Relaxed structures from a DFT study of the reaction O-H* + Sn(iPr)(NMe2)3 → O-Sn(iPr)(NMe2)2* + HNMe2 (first ligand exchange) on hydroxylated rutile SnO2(110), with 4.7 terminal OH and 4.7 bridging OH per nm²

They can include metastable forms and reference structures, such as a clean host or a free molecule. Learned potentials proposed many of the starting structures, and made any amorphous part.

A slab (C9H49N3O108Sn49), relaxed in r2SCAN+rVV10 with the first 90 atoms held:
218
Lattice="11.7086 0 0 4.0184 10.9974 0 0 0 35" pbc="T T F"
H 0.828 0.143 6.003
H 3.453 1.976 6.006
H 6.062 3.806 6
H 8.692 5.643 6.003
H 11.317 7.475 6.007
H 13.927 9.304 6.001
O 2.922 1.295 6.444
O 5.537 3.125 6.444
O 8.164 4.962 6.444
O 10.786 6.794 6.445
O 13.402 8.622 6.445
O 4.319 10.459 6.444
H 6.565 1.755 6.693
H 9.187 3.588 6.692
H 11.807 5.422 6.694
H 2.718 7.256 6.695
H 5.341 9.089 6.694
H 7.963 10.921 6.693
O 7.095 1.01 7.107
O 9.716 2.843 7.107
O 12.337 4.676 7.109
O 3.249 6.51 7.108
O 5.871 8.343 7.108
O 8.492 10.176 7.108
O 9.669 0.12 8.24
O 12.29 1.953 8.241
O 3.202 3.786 8.242
O 5.824 5.619 8.24
O 8.445 7.452 8.241
O 11.066 9.284 8.242
Sn 2.659 1.777 8.392
Sn 5.279 3.61 8.392
Sn 7.901 5.443 8.391
Sn 10.522 7.275 8.392
Sn 13.143 9.109 8.392
Sn 4.056 10.942 8.392
Sn 8.5 1.793 8.464
Sn 11.122 3.626 8.466
Sn 2.034 5.459 8.466
Sn 4.655 7.292 8.465
Sn 7.277 9.125 8.466
Sn 9.898 10.958 8.466
O 4.719 1.633 8.638
O 7.339 3.466 8.635
O 9.961 5.299 8.638
O 12.582 7.132 8.639
O 3.494 8.965 8.635
O 6.116 10.798 8.637
O 7.262 0.776 9.745
O 9.883 2.609 9.745
O 12.504 4.442 9.746
O 3.417 6.274 9.745
O 6.038 8.107 9.745
O 8.659 9.94 9.746
O 11.658 0.071 10.449
O 2.571 1.904 10.45
O 5.192 3.738 10.449
O 7.813 5.571 10.449
O 10.434 7.403 10.45
O 13.055 9.236 10.45
Sn 1.314 0.911 11.747
O 5.114 1.058 11.712
Sn 3.936 2.744 11.747
O 7.735 2.891 11.712
Sn 6.556 4.577 11.747
O 10.356 4.724 11.713
Sn 9.178 6.41 11.747
O 12.977 6.557 11.713
Sn 11.799 8.243 11.747
O 3.89 8.39 11.713
Sn 14.42 10.076 11.748
O 6.511 10.223 11.714
Sn 7.173 0.905 11.802
Sn 9.794 2.737 11.802
Sn 12.415 4.57 11.802
Sn 3.328 6.403 11.802
Sn 5.949 8.236 11.802
Sn 8.57 10.069 11.802
O 9.226 0.759 11.857
O 11.847 2.592 11.857
O 2.76 4.425 11.857
O 5.381 6.258 11.858
O 8.002 8.091 11.858
O 10.623 9.924 11.857
O 2.657 1.782 13.054
O 5.278 3.615 13.054
O 7.899 5.448 13.054
O 10.52 7.281 13.055
O 13.141 9.114 13.055
O 4.054 10.947 13.054
O 7.118 0.981 13.846
O 9.739 2.815 13.843
O 12.374 4.637 13.846
O 8.514 10.142 13.847
O 3.286 6.468 13.852
O 5.904 8.297 13.852
O 9.641 0.169 15.028
O 11.038 9.331 15.03
Sn 11.688 0.014 15.109
Sn 2.604 1.85 15.096
O 12.257 1.994 15.057
Sn 5.23 3.683 15.099
Sn 11.086 3.681 15.14
O 3.177 3.83 15.052
Sn 7.851 5.52 15.096
O 5.798 5.662 15.051
Sn 10.478 7.356 15.107
O 8.422 7.498 15.063
Sn 13.094 9.183 15.098
Sn 5.845 0.011 15.15
O 4.665 1.699 15.194
Sn 8.465 1.844 15.15
O 7.288 3.532 15.193
O 9.911 5.369 15.192
Sn 13.717 5.516 15.158
O 12.534 7.192 15.176
Sn 4.62 7.341 15.164
O 3.447 9.025 15.178
Sn 7.237 9.177 15.159
O 6.058 10.861 15.188
O 9.827 2.696 16.441
O 12.448 4.526 16.44
O 8.607 10.018 16.445
O 7.208 0.855 16.451
O 3.363 6.358 16.479
O 5.976 8.181 16.465
O 2.512 1.971 17.148
O 13.021 9.295 17.124
O 11.585 0.102 17.172
O 5.142 3.818 17.158
O 7.766 5.646 17.152
O 10.432 7.481 17.171
O 6.46 10.289 18.219
O 5.067 1.129 18.274
O 7.679 2.955 18.287
O 10.311 4.79 18.263
O 12.95 6.604 18.347
Sn 1.265 0.949 18.419
Sn 3.898 2.784 18.421
Sn 6.53 4.628 18.429
Sn 9.16 6.475 18.411
O 3.843 8.419 18.382
Sn 7.132 0.964 18.51
Sn 9.743 2.815 18.492
Sn 12.368 4.63 18.479
Sn 5.905 8.314 18.524
Sn 11.808 8.322 18.481
Sn 8.512 10.149 18.498
Sn 14.35 10.101 18.49
O 11.817 2.631 18.643
O 2.728 4.442 18.636
Sn 3.287 6.463 18.56
O 9.202 0.834 18.653
O 5.37 6.299 18.71
O 7.98 8.131 18.654
O 10.565 9.972 18.654
O 2.678 1.739 19.786
O 5.308 3.575 19.798
O 7.959 5.402 19.778
O 10.54 7.235 19.809
O 13.121 9.146 19.755
O 4.096 10.916 19.81
H 3.212 0.985 20.184
H 5.838 2.824 20.196
H 8.495 4.656 20.18
H 11.06 6.472 20.183
H 4.667 10.169 20.184
O 5.736 8.93 20.443
O 6.858 1.425 20.475
O 9.513 3.291 20.461
O 12.077 5.04 20.461
O 8.202 10.594 20.456
O 3.051 6.436 20.623
H 2.29 5.835 20.702
H 11.486 4.358 20.818
H 7.536 9.961 20.776
H 6.274 0.76 20.868
H 8.965 2.614 20.883
H 5.385 8.278 21.111
H 13.699 8.49 21.233
H 5.463 5.58 21.454
H 6.901 6.584 21.64
H 3.749 3.957 21.782
H 11.61 8.966 21.975
H 13.407 10.59 22.148
C 6.007 6.215 22.153
H 11.958 7.245 22.214
N 13.646 8.504 22.278
H 15.082 10.042 22.332
H 13.244 4.93 22.355
C 12.21 8.254 22.545
N 5.178 7.346 22.567
C 14.056 9.874 22.658
H 2.83 2.847 22.795
C 3.324 3.825 22.778
H 6.727 8.715 22.863
H 6.342 5.602 23.005
Sn 3.227 6.892 23.015
C 2.313 4.913 23.121
C 5.924 8.245 23.443
H 4.147 3.79 23.498
H 11.993 8.351 23.606
H 13.996 10.006 23.736
H 5.277 9.024 23.843
H 6.39 7.725 24.291
H 12.891 3.737 24.522
C 13.382 4.716 24.488
H 12.626 5.472 24.709
N 3.276 7.607 24.971
H 4.962 6.359 25.215
H 13.182 8.68 25.173
H 2.411 4.739 25.293
C 4.218 6.896 25.811
C 13.892 8.107 25.768
H 13.325 7.311 26.285
H 3.729 6.154 26.465
H 4.769 7.586 26.47
H 14.266 8.784 26.551

A slab (C9H49N3O108Sn49), relaxed in r2SCAN+rVV10 with the first 90 atoms held:
218
Lattice="11.7086 0 0 4.0184 10.9974 0 0 0 35" pbc="T T F"
H 0.828 0.143 6.003
H 3.453 1.976 6.006
H 6.062 3.806 6
H 8.692 5.643 6.003
H 11.317 7.475 6.007
H 13.927 9.304 6.001
O 2.922 1.295 6.444
O 5.537 3.125 6.444
O 8.164 4.962 6.444
O 10.786 6.794 6.445
O 13.402 8.622 6.445
O 4.319 10.459 6.444
H 6.565 1.755 6.693
H 9.187 3.588 6.692
H 11.807 5.422 6.694
H 2.718 7.256 6.695
H 5.341 9.089 6.694
H 7.963 10.921 6.693
O 7.095 1.01 7.107
O 9.716 2.843 7.107
O 12.337 4.676 7.109
O 3.249 6.51 7.108
O 5.871 8.343 7.108
O 8.492 10.176 7.108
O 9.669 0.12 8.24
O 12.29 1.953 8.241
O 3.202 3.786 8.242
O 5.824 5.619 8.24
O 8.445 7.452 8.241
O 11.066 9.284 8.242
Sn 2.659 1.777 8.392
Sn 5.279 3.61 8.392
Sn 7.901 5.443 8.391
Sn 10.522 7.275 8.392
Sn 13.143 9.109 8.392
Sn 4.056 10.942 8.392
Sn 8.5 1.793 8.464
Sn 11.122 3.626 8.466
Sn 2.034 5.459 8.466
Sn 4.655 7.292 8.465
Sn 7.277 9.125 8.466
Sn 9.898 10.958 8.466
O 4.719 1.633 8.638
O 7.339 3.466 8.635
O 9.961 5.299 8.638
O 12.582 7.132 8.639
O 3.494 8.965 8.635
O 6.116 10.798 8.637
O 7.262 0.776 9.745
O 9.883 2.609 9.745
O 12.504 4.442 9.746
O 3.417 6.274 9.745
O 6.038 8.107 9.745
O 8.659 9.94 9.746
O 11.658 0.071 10.449
O 2.571 1.904 10.45
O 5.192 3.738 10.449
O 7.813 5.571 10.449
O 10.434 7.403 10.45
O 13.055 9.236 10.45
Sn 1.314 0.911 11.747
O 5.114 1.058 11.712
Sn 3.936 2.744 11.747
O 7.735 2.891 11.712
Sn 6.556 4.577 11.747
O 10.356 4.724 11.713
Sn 9.178 6.41 11.747
O 12.977 6.557 11.713
Sn 11.799 8.243 11.747
O 3.89 8.39 11.713
Sn 14.42 10.076 11.748
O 6.511 10.223 11.714
Sn 7.173 0.905 11.802
Sn 9.794 2.737 11.802
Sn 12.415 4.57 11.802
Sn 3.328 6.403 11.802
Sn 5.949 8.236 11.802
Sn 8.57 10.069 11.802
O 9.226 0.759 11.857
O 11.847 2.592 11.857
O 2.76 4.425 11.857
O 5.381 6.258 11.858
O 8.002 8.091 11.858
O 10.623 9.924 11.857
O 2.657 1.782 13.054
O 5.278 3.615 13.054
O 7.899 5.448 13.054
O 10.52 7.281 13.055
O 13.141 9.114 13.055
O 4.054 10.947 13.054
O 7.118 0.979 13.847
O 9.738 2.814 13.846
O 12.363 4.648 13.846
O 3.281 6.465 13.847
O 5.906 8.3 13.848
O 8.528 10.133 13.848
O 9.64 0.168 15.031
O 12.261 2 15.03
O 5.795 5.661 15.048
O 8.419 7.495 15.049
Sn 11.697 0.018 15.101
Sn 2.6 1.847 15.114
Sn 5.225 3.682 15.099
Sn 11.086 3.677 15.148
O 3.171 3.828 15.063
Sn 7.849 5.516 15.098
Sn 4.622 7.343 15.147
Sn 10.475 7.353 15.093
Sn 13.101 9.189 15.108
O 11.046 9.333 15.06
Sn 5.843 0.014 15.154
O 4.66 1.697 15.193
Sn 8.466 1.845 15.152
O 7.285 3.531 15.193
O 9.908 5.365 15.194
Sn 13.708 5.515 15.154
O 12.534 7.202 15.189
O 3.447 9.024 15.174
Sn 7.244 9.177 15.152
O 6.069 10.858 15.176
O 7.204 0.859 16.449
O 12.448 4.52 16.442
O 9.829 2.688 16.452
O 3.365 6.363 16.456
O 5.981 8.185 16.455
O 8.601 10.019 16.454
O 11.624 0.124 17.132
O 10.395 7.478 17.143
O 2.491 1.939 17.182
O 5.134 3.805 17.157
O 7.752 5.65 17.156
O 13.06 9.316 17.17
O 5.055 1.121 18.25
O 12.922 6.618 18.24
O 7.684 2.965 18.278
O 10.3 4.786 18.278
O 6.476 10.259 18.346
Sn 3.88 2.784 18.424
Sn 6.517 4.622 18.432
Sn 9.155 6.458 18.413
Sn 11.782 8.307 18.404
O 3.869 8.438 18.372
Sn 1.24 0.928 18.505
Sn 7.114 0.987 18.502
Sn 9.751 2.798 18.512
Sn 12.363 4.645 18.49
Sn 3.271 6.472 18.513
Sn 5.907 8.284 18.505
Sn 8.532 10.141 18.513
Sn 14.427 10.156 18.495
O 8.004 8.131 18.646
O 10.602 9.968 18.647
O 9.166 0.811 18.658
O 11.82 2.663 18.66
O 2.728 4.465 18.652
O 5.346 6.284 18.679
O 2.691 1.755 19.824
O 5.295 3.574 19.795
O 7.937 5.415 19.793
O 10.568 7.245 19.773
O 13.154 9.061 19.802
O 4.035 10.965 19.776
H 3.245 1.021 20.22
H 5.83 2.82 20.19
H 8.47 4.658 20.184
H 11.101 6.5 20.178
H 13.669 8.281 20.171
O 6.814 1.436 20.462
O 9.469 3.278 20.472
O 12.125 5.136 20.457
O 2.879 6.879 20.469
O 5.964 8.495 20.547
O 8.352 10.708 20.469
H 6.646 9.178 20.641
H 6.165 0.794 20.797
H 13.951 6.212 20.777
H 8.89 2.613 20.872
H 11.592 4.455 20.89
H 8.12 10.073 21.19
H 4.452 10.021 21.271
H 4.958 6.142 21.475
H 8.278 7.388 21.455
H 9.577 8.496 21.887
H 14.063 10.447 22.035
H 7.243 5.462 22.239
H 14.383 8.709 22.195
C 8.668 8.011 22.261
N 4.381 9.934 22.306
H 11.851 1.029 22.429
H 1.816 0.45 22.454
C 5.2 6.181 22.537
H 6.061 4.218 22.629
N 7.68 9.024 22.646
C 14.652 9.697 22.567
C 0.806 0.253 22.815
C 6.366 5.249 22.848
Sn 5.742 8.267 22.848
H 3.117 6.478 23.13
H 8.962 7.36 23.1
H 3.673 4.806 23.17
H 9.077 10.433 23.306
C 3.972 5.842 23.369
H 14.443 9.754 23.631
C 8.215 9.879 23.7
H 0.806 0.254 23.904
H 6.653 5.285 23.902
H 7.468 10.594 24.04
H 4.173 5.926 24.44
H 8.559 9.316 24.579
N 5.616 8.649 24.903
H 7.35 7.457 25.041
H 3.861 9.76 25.238
C 6.47 7.729 25.631
C 4.432 8.943 25.677
H 3.75 8.085 25.809
H 5.963 6.79 25.918
H 6.835 8.191 26.56
H 4.723 9.273 26.685

A slab (C9H49N3O108Sn49), relaxed in r2SCAN+rVV10 with the first 90 atoms held:
218
Lattice="11.7086 0 0 4.0184 10.9974 0 0 0 35" pbc="T T F"
H 0.828 0.143 6.003
H 3.453 1.976 6.006
H 6.062 3.806 6
H 8.692 5.643 6.003
H 11.317 7.475 6.007
H 13.927 9.304 6.001
O 2.922 1.295 6.444
O 5.537 3.125 6.444
O 8.164 4.962 6.444
O 10.786 6.794 6.445
O 13.402 8.622 6.445
O 4.319 10.459 6.444
H 6.565 1.755 6.693
H 9.187 3.588 6.692
H 11.807 5.422 6.694
H 2.718 7.256 6.695
H 5.341 9.089 6.694
H 7.963 10.921 6.693
O 7.095 1.01 7.107
O 9.716 2.843 7.107
O 12.337 4.676 7.109
O 3.249 6.51 7.108
O 5.871 8.343 7.108
O 8.492 10.176 7.108
O 9.669 0.12 8.24
O 12.29 1.953 8.241
O 3.202 3.786 8.242
O 5.824 5.619 8.24
O 8.445 7.452 8.241
O 11.066 9.284 8.242
Sn 2.659 1.777 8.392
Sn 5.279 3.61 8.392
Sn 7.901 5.443 8.391
Sn 10.522 7.275 8.392
Sn 13.143 9.109 8.392
Sn 4.056 10.942 8.392
Sn 8.5 1.793 8.464
Sn 11.122 3.626 8.466
Sn 2.034 5.459 8.466
Sn 4.655 7.292 8.465
Sn 7.277 9.125 8.466
Sn 9.898 10.958 8.466
O 4.719 1.633 8.638
O 7.339 3.466 8.635
O 9.961 5.299 8.638
O 12.582 7.132 8.639
O 3.494 8.965 8.635
O 6.116 10.798 8.637
O 7.262 0.776 9.745
O 9.883 2.609 9.745
O 12.504 4.442 9.746
O 3.417 6.274 9.745
O 6.038 8.107 9.745
O 8.659 9.94 9.746
O 11.658 0.071 10.449
O 2.571 1.904 10.45
O 5.192 3.738 10.449
O 7.813 5.571 10.449
O 10.434 7.403 10.45
O 13.055 9.236 10.45
Sn 1.314 0.911 11.747
O 5.114 1.058 11.712
Sn 3.936 2.744 11.747
O 7.735 2.891 11.712
Sn 6.556 4.577 11.747
O 10.356 4.724 11.713
Sn 9.178 6.41 11.747
O 12.977 6.557 11.713
Sn 11.799 8.243 11.747
O 3.89 8.39 11.713
Sn 14.42 10.076 11.748
O 6.511 10.223 11.714
Sn 7.173 0.905 11.802
Sn 9.794 2.737 11.802
Sn 12.415 4.57 11.802
Sn 3.328 6.403 11.802
Sn 5.949 8.236 11.802
Sn 8.57 10.069 11.802
O 9.226 0.759 11.857
O 11.847 2.592 11.857
O 2.76 4.425 11.857
O 5.381 6.258 11.858
O 8.002 8.091 11.858
O 10.623 9.924 11.857
O 2.657 1.782 13.054
O 5.278 3.615 13.054
O 7.899 5.448 13.054
O 10.52 7.281 13.055
O 13.141 9.114 13.055
O 4.054 10.947 13.054
O 7.12 0.981 13.845
O 9.741 2.813 13.848
O 12.365 4.648 13.847
O 3.285 6.464 13.85
O 8.524 10.129 13.846
O 5.905 8.298 13.85
O 9.637 0.167 15.034
O 12.264 2.001 15.034
Sn 5.843 0.013 15.14
Sn 11.696 0.017 15.098
Sn 2.6 1.846 15.115
Sn 5.225 3.681 15.097
O 3.171 3.826 15.066
Sn 7.851 5.515 15.094
O 5.795 5.659 15.054
Sn 10.477 7.353 15.094
O 8.421 7.496 15.055
Sn 13.101 9.188 15.109
O 11.045 9.333 15.058
O 4.659 1.695 15.196
Sn 8.467 1.845 15.156
O 7.285 3.529 15.188
Sn 11.089 3.678 15.151
O 9.911 5.366 15.193
Sn 13.71 5.515 15.155
O 12.535 7.202 15.189
Sn 4.623 7.344 15.157
O 3.445 9.024 15.175
Sn 7.24 9.173 15.158
O 6.07 10.858 15.177
O 7.192 0.857 16.448
O 12.452 4.523 16.448
O 8.606 10.028 16.446
O 9.829 2.691 16.453
O 3.361 6.365 16.461
O 5.975 8.19 16.465
O 11.62 0.125 17.123
O 7.763 5.633 17.144
O 10.409 7.48 17.148
O 2.499 1.934 17.19
O 5.135 3.789 17.154
O 13.053 9.312 17.175
O 5.052 1.11 18.318
O 7.682 2.96 18.267
O 10.308 4.787 18.277
O 12.927 6.62 18.261
O 6.476 10.265 18.341
Sn 3.881 2.783 18.428
Sn 6.521 4.618 18.417
Sn 9.159 6.452 18.405
Sn 11.784 8.306 18.422
O 3.878 8.441 18.383
Sn 1.233 0.922 18.5
Sn 7.118 0.986 18.499
Sn 9.754 2.798 18.513
Sn 12.367 4.646 18.5
Sn 3.277 6.478 18.519
Sn 5.917 8.284 18.534
Sn 8.525 10.123 18.492
Sn 14.425 10.156 18.488
O 9.166 0.81 18.639
O 8.007 8.115 18.581
O 11.824 2.664 18.657
O 2.735 4.468 18.666
O 5.346 6.275 18.661
O 10.6 9.972 18.692
O 2.673 1.77 19.836
O 5.3 3.566 19.786
O 7.935 5.414 19.775
O 10.548 7.258 19.789
O 13.158 9.069 19.811
O 4.027 10.966 19.764
H 5.839 2.825 20.192
H 8.465 4.661 20.178
H 11.08 6.516 20.199
H 13.686 8.296 20.182
H 3.175 1.066 20.299
O 6.906 1.496 20.469
O 9.461 3.28 20.465
O 12.131 5.148 20.462
O 2.906 6.923 20.481
O 8.182 10.403 20.486
O 6.027 8.412 20.575
H 6.728 9.08 20.728
H 13.971 6.267 20.796
H 6.42 0.813 20.946
H 8.866 2.621 20.854
H 11.618 4.463 20.913
H 5.238 5.733 21.112
H 8.808 9.936 21.05
H 4.326 9.792 21.21
H 8.24 7.525 21.671
H 0.708 0.807 22.213
H 7.476 5.487 22.224
C 5.297 5.726 22.197
N 4.313 9.741 22.24
H 14.26 10.884 22.202
H 14.001 9.135 22.311
H 6.164 10.755 22.337
H 4.041 4.004 22.412
H 6.554 3.994 22.387
H 9.205 8.759 22.5
H 3.144 5.514 22.567
C 8.438 7.977 22.644
C 6.582 5.056 22.668
C 14.623 9.958 22.656
C 5.135 10.898 22.665
C 4.09 5.028 22.801
Sn 5.383 7.829 22.761
N 7.24 8.534 23.227
H 8.915 7.216 23.284
H 14.576 10.03 23.741
H 6.683 5.096 23.757
H 5.108 10.975 23.751
H 4.175 4.963 23.888
H 14.243 7.78 24.01
H 8.079 10.257 24.102
C 7.527 9.346 24.386
N 4.541 7.891 24.679
C 3.139 7.582 24.894
H 6.609 9.65 24.89
H 8.147 8.814 25.124
H 2.98 6.524 25.159
H 6.403 7.394 25.533
C 5.337 7.294 25.734
H 14.432 8.18 25.721
H 5.122 6.219 25.868
H 5.134 7.778 26.702

A slab (C9H49N3O108Sn49), relaxed in r2SCAN+rVV10 with the first 90 atoms held:
218
Lattice="11.7086 0 0 4.0184 10.9974 0 0 0 35" pbc="T T F"
H 0.828 0.143 6.003
H 3.453 1.976 6.006
H 6.062 3.806 6
H 8.692 5.643 6.003
H 11.317 7.475 6.007
H 13.927 9.304 6.001
O 2.922 1.295 6.444
O 5.537 3.125 6.444
O 8.164 4.962 6.444
O 10.786 6.794 6.445
O 13.402 8.622 6.445
O 4.319 10.459 6.444
H 6.565 1.755 6.693
H 9.187 3.588 6.692
H 11.807 5.422 6.694
H 2.718 7.256 6.695
H 5.341 9.089 6.694
H 7.963 10.921 6.693
O 7.095 1.01 7.107
O 9.716 2.843 7.107
O 12.337 4.676 7.109
O 3.249 6.51 7.108
O 5.871 8.343 7.108
O 8.492 10.176 7.108
O 9.669 0.12 8.24
O 12.29 1.953 8.241
O 3.202 3.786 8.242
O 5.824 5.618 8.24
O 8.445 7.452 8.241
O 11.066 9.284 8.242
Sn 2.659 1.777 8.392
Sn 5.279 3.61 8.392
Sn 7.901 5.443 8.391
Sn 10.522 7.275 8.392
Sn 13.143 9.109 8.392
Sn 4.056 10.942 8.392
Sn 8.5 1.793 8.464
Sn 11.122 3.626 8.466
Sn 2.034 5.459 8.466
Sn 4.655 7.292 8.465
Sn 7.277 9.125 8.466
Sn 9.898 10.958 8.466
O 4.719 1.633 8.638
O 7.339 3.466 8.635
O 9.961 5.299 8.638
O 12.582 7.132 8.638
O 3.494 8.965 8.635
O 6.116 10.798 8.637
O 7.262 0.776 9.745
O 9.883 2.609 9.745
O 12.504 4.442 9.746
O 3.417 6.274 9.746
O 6.038 8.107 9.745
O 8.659 9.94 9.746
O 11.658 0.071 10.449
O 2.571 1.904 10.45
O 5.192 3.738 10.449
O 7.813 5.57 10.449
O 10.434 7.403 10.45
O 13.056 9.236 10.45
Sn 1.314 0.911 11.747
O 5.114 1.058 11.712
Sn 3.936 2.744 11.747
O 7.735 2.891 11.712
Sn 6.556 4.577 11.747
O 10.356 4.724 11.713
Sn 9.178 6.41 11.747
O 12.977 6.557 11.713
Sn 11.799 8.243 11.747
O 3.89 8.39 11.713
Sn 14.42 10.076 11.748
O 6.511 10.223 11.714
Sn 7.173 0.904 11.802
Sn 9.794 2.737 11.802
Sn 12.415 4.57 11.802
Sn 3.328 6.403 11.802
Sn 5.949 8.236 11.802
Sn 8.57 10.069 11.802
O 9.226 0.759 11.857
O 11.847 2.592 11.857
O 2.76 4.425 11.858
O 5.381 6.258 11.858
O 8.002 8.091 11.858
O 10.623 9.924 11.857
O 2.657 1.782 13.054
O 5.278 3.615 13.054
O 7.899 5.448 13.054
O 10.52 7.28 13.054
O 13.141 9.114 13.054
O 4.054 10.947 13.054
O 7.122 0.975 13.844
O 9.748 2.81 13.846
O 12.376 4.631 13.849
O 8.517 10.136 13.846
O 3.291 6.464 13.853
O 5.904 8.292 13.852
O 9.642 0.165 15.043
O 11.036 9.33 15.04
Sn 5.843 0.01 15.146
Sn 11.693 0.012 15.108
Sn 2.607 1.847 15.099
Sn 8.467 1.843 15.147
O 12.262 1.994 15.065
Sn 5.231 3.679 15.096
O 3.176 3.825 15.061
Sn 7.856 5.516 15.094
O 5.799 5.659 15.066
Sn 10.48 7.352 15.106
O 8.425 7.497 15.066
Sn 13.095 9.178 15.094
O 4.664 1.694 15.182
O 7.29 3.529 15.185
Sn 11.093 3.682 15.153
O 9.916 5.366 15.183
Sn 13.714 5.512 15.156
O 12.533 7.191 15.17
Sn 4.623 7.341 15.174
O 3.447 9.025 15.174
Sn 7.238 9.173 15.154
O 6.062 10.861 15.191
O 7.195 0.863 16.446
O 9.826 2.694 16.441
O 8.59 10.036 16.448
O 12.451 4.535 16.461
O 3.343 6.365 16.47
O 5.978 8.208 16.468
O 7.796 5.624 17.144
O 13.023 9.272 17.125
O 11.608 0.096 17.169
O 2.525 1.945 17.162
O 5.151 3.771 17.151
O 10.441 7.464 17.171
O 5.062 1.12 18.31
O 7.681 2.952 18.296
O 10.309 4.779 18.271
O 6.46 10.271 18.35
Sn 1.267 0.939 18.432
Sn 3.898 2.784 18.428
Sn 6.534 4.621 18.406
Sn 9.164 6.462 18.416
O 12.958 6.605 18.388
O 3.852 8.438 18.354
Sn 7.13 0.963 18.503
Sn 9.752 2.802 18.488
Sn 12.376 4.632 18.521
O 5.375 6.267 18.544
Sn 3.294 6.474 18.542
Sn 5.913 8.288 18.54
Sn 11.804 8.308 18.476
Sn 8.527 10.133 18.499
Sn 14.354 10.096 18.463
O 9.187 0.822 18.612
O 11.829 2.631 18.636
O 8.005 8.131 18.628
O 10.578 9.965 18.637
O 2.738 4.444 18.674
O 11.686 0.007 19.751
O 2.685 1.726 19.812
O 5.3 3.592 19.805
O 7.932 5.417 19.785
O 10.554 7.218 19.818
O 13.114 9.16 19.752
H 3.224 0.974 20.185
H 5.832 2.85 20.205
H 8.462 4.675 20.186
H 11.072 6.437 20.176
O 6.875 1.397 20.483
O 9.493 3.243 20.466
O 12.003 4.988 20.487
O 5.78 8.391 20.538
O 8.308 10.561 20.485
O 3.381 6.641 20.568
H 5.056 7.765 20.72
H 4.111 10.721 20.723
H 6.246 0.751 20.837
H 8.871 2.598 20.833
H 11.344 4.336 20.774
H 3.543 5.745 20.889
H 7.784 9.85 20.877
H 13.204 8.878 21.201
H 11.59 1.732 21.917
H 13.137 6.686 21.885
H 1.949 0.618 21.98
H 11.512 7.351 22.101
H 11.133 9.54 22.1
H 10.08 0.896 22.223
N 13.068 8.754 22.277
H 12.39 10.758 22.309
H 6.062 9.893 22.364
N 4.122 10.695 22.356
C 12.538 7.38 22.469
C 11.116 0.975 22.55
H 5.104 7.14 22.593
C 12.056 9.776 22.636
C 5.561 10.827 22.621
H 3.085 5.73 23.08
Sn 14.991 9.019 23.224
H 12.538 7.098 23.523
C 4.561 7.282 23.526
H 11.131 1.332 23.587
H 1.769 0.106 23.661
H 11.875 9.79 23.709
C 3.761 6.036 23.877
H 4.454 5.208 24.061
H 6.135 8.532 24.404
C 5.524 7.661 24.647
H 3.174 6.173 24.79
H 6.206 6.825 24.832
N 14.307 9.715 25.027
H 0.159 0.099 25.196
H 12.782 8.283 25.272
H 4.995 7.864 25.582
C 15.195 10.535 25.826
C 13.463 8.893 25.867
H 10.6 0.267 26.413
H 14.032 8.214 26.526
H 12.845 9.525 26.52
H 4.089 9.949 26.54
